Calculated properties

| formula | symmetry | system | functional | result |
|---|---|---|---|---|
| Zn3PdBa4 | Pmm2 | Hg-on-Zn substitution (Hg_{Zn}) (site 3 of 3), 1-in-12 replacement | r2SCAN meta-GGA | substitution energy -0.7 eV |
| GaAgMg2Ba | I4mm | neutral vacancy on the Ba sublattice (V_{Ba}), 25-atom supercell | r2SCAN meta-GGA | mean outward shift of the defect site's first shell of neighbours -0.035 Å; largest shift of a host atom 0.144 Å |